Computed values

[r²SCAN+rVV10] K2TeSe4 in C2/m: EFG tensor eigenvalue Vzz for K = -0.95 ×10²¹ V/m², electric field gradient asymmetry η at the potassium nucleus = 0.63, K NQCC (absolute value) = 1.39 MHz, highest NQR transition frequency for K = 0.741 MHz, EFG tensor eigenvalue Vzz for Te = -104 ×10²¹ V/m², electric field gradient asymmetry η at the tellurium nucleus = 0.04
[r2SCAN meta-GGA] FrTl2F7 in Cmmm: Tl–F nearest-neighbor distance = 2.18 angstrom, Fr–F nearest-neighbor distance = 3.09 angstrom
[r²SCAN+rVV10] C12H15Br3 in P-1: hole mass 8° off the a-axis = 1.1 m_e, hole mass 22° off [011] = 3.4 m_e, hole mass 4° off [01−1] = 31 m_e
[r²SCAN+rVV10] C14H18F2N6O6 in P-1: conduction-band effective mass at 3° from [1−10] = 2.2 m_e, conduction-band effective mass at 12° from [110] = 21 m_e
[r2SCAN meta-GGA] Pd2Cu3Ga8 in Cmmm: real relative permittivity (n² − k²) at 633 nm = -10, absorptive part ε2 of the complex permittivity for 633 nm light = 24
[r2SCAN meta-GGA] HfNbCAs in P-6m2: small-sphere absorption in water over the 400–700 nm range = 14 μm²/μm³, small-sphere absorption in water over the 700–1350 nm range = 4.1 μm²/μm³
[r²SCAN+rVV10] Rb4NaTl3Br8 in R-3m: mean atomic volume = 36.8 Å3/atom
[r²SCAN+rVV10] TlAuPuTe3 in Cmcm: mh* (∥ b) = 0.64 m_e, m*h,a = 2.3 m_e, hole effective mass along [001] = 2.7 m_e
[r²SCAN+rVV10] Ba3CaS4 in Cmmm: electron mass parallel to the b-axis = 0.39 m_e, conduction-band effective mass along c = 0.54 m_e, electron effective mass along a = 0.55 m_e
[HSE06 hybrid DFT] Ag6OsF12 in R-3: computed Eg = 0.22 eV
[r2SCAN meta-GGA] Dy(SeO3)Cl in Pnma: B/G ratio = 1.98, longitudinal wave speed cL = 3.90 km s⁻¹, shear sound velocity = 2.14 km s⁻¹, mean sound speed = 2.39 km s⁻¹, Debye temperature = 269 K, lower limit of lattice thermal conductivity = 0.65 W m⁻¹ K⁻¹
[r²SCAN+rVV10] Cu2MgSnTe4 in Pmn21: Cu–Te nearest-neighbor distance = 2.56 angstrom, Mg–Te nearest-neighbor distance = 2.78 angstrom, Sn–Te nearest-neighbor distance = 2.79 angstrom
[HSE06 hybrid DFT] Rb2Pm2US6 in C2/m (remark: 4f levels left out): computed Eg = 2.77 eV
[r2SCAN meta-GGA] SrZn3Al2 in Cmcm: Sr 4d projected DOS at the Fermi level (states/eV per Sr atom) = 0.33, Zn 3d projected DOS at the Fermi level (states/eV per Zn atom) = 0.008, Al 3p projected DOS at the Fermi level (states/eV per Al atom) = 0.19
[r²SCAN+rVV10 shifted to the HSE06 gap] Na3PaPu3Se8 in R-3m: static index of refraction (electronic only) = 2.44, ε_inf = 5.97, real refractive index (589 nm) = 2.16, Δn(λ → ∞) = 0.382, optical birefringence at 589 nm = 0.220, energy at which direct absorption first reaches 1 per micrometre = 1.73 eV
[r2SCAN meta-GGA] SrCaCuGe3 in Fmmm: ⟨V_Bader⟩(Sr) = 19.1 Å³, ⟨V_Bader⟩(Ca) = 15.1 Å³, ⟨V_Bader⟩(Cu) = 20.0 Å³, ⟨V_Bader⟩(Ge) = 27.3 Å³
[r2SCAN meta-GGA] Mg2Cu5Zn5 in Pmmm: ΔHf = -0.10 eV per atom
[HSE06 hybrid DFT] Sr2BiTaO6 in C2/m: computed smallest direct gap = 3.58 eV, bandgap calculated with spin–orbit coupling (SOC) = 2.80 eV, computed direct band gap with SOC = 2.97 eV
[r2SCAN meta-GGA] Ir5InGa4 in P4/mmm: lightness (L*) = 74, CIELAB red-green coordinate a* = 0.00, CIELAB b* = 6, C* value in CIELAB color space = 6
[r2SCAN meta-GGA] Pd8As2P in C2/m: Pd–P nearest-neighbor distance = 2.39 angstrom, Pd–As nearest-neighbor distance = 2.40 angstrom
[r²SCAN with spin–orbit coupling] (H3O)SO3F in Pnma: hole-band spin splitting = 0.00 meV, valence-band spin-splitting coefficient α = 0.00 eV Å, spin splitting of the conduction band = 0.00 meV, spin-splitting coefficient αCB = 0.00 eV Å
[r2SCAN meta-GGA] PdPt2Cu9 in P4/mmm: Cu–Cu nearest-neighbor distance = 2.60 angstrom, Pd–Cu nearest-neighbor distance = 2.60 angstrom, Pt–Cu nearest-neighbor distance = 2.60 angstrom
[r2SCAN meta-GGA] Y4PdPt3 in Pmm2: Pd–Pt nearest-neighbor distance = 2.86 angstrom, Y–Pt nearest-neighbor distance = 2.86 angstrom, Y–Pd nearest-neighbor distance = 2.92 angstrom
[r2SCAN meta-GGA] LaCoGa3 in I4mm (remark: metallic, and in good metals electrons carry most of the heat): electron thermal conductivity ke at room temperature (WF law) = 15 W m⁻¹ K⁻¹, B/G ratio = 1.76, longitudinal wave speed cL = 4.58 km s⁻¹, shear sound velocity = 2.60 km s⁻¹, mean sound speed = 2.89 km s⁻¹, Debye temperature = 323 K, lower limit of lattice thermal conductivity = 0.77 W m⁻¹ K⁻¹